DFT results

tetragonal Al4LaMg8 (001) (space group I4/mmm, No. 139) by DFT-r2SCAN => E_vac − EF 4.11 eV